According to r2SCAN shifted to the HSE06 gap, Ba4 C1 Ga1 N5 in P2$_{1}$/c has a theoretical blueshift of the absorption onset from the bandgap of 0.24 eV, a direct optical absorption onset E$_{onset}$ at 10 μm⁻¹ of 3.35 eV, an optical absorption coefficient for vertical transitions at a wavelength of 589 nm of 0.00 per μm and a limiting efficiency of a 0.5-micrometre-thick solar cell based on the direct absorption spectrum of 7.2 %.